First-principles data

* Sn2Ge2TeSSe2 [Pm, No. 6], superlattice, 2/2 stacking: rev-vdW-DF2 average distance from S to its 3 nearest neighbors 2.595 angstrom, average distance from Te to its 3 nearest neighbors 2.875 angstrom
* ZrSnSe2S2 [Cm], 1 + 1 superlattice: r2SCAN+D3(BJ) average distance from S to its 3 nearest neighbors 2.588 angstrom, average distance from Se to its 3 nearest neighbors 2.705 angstrom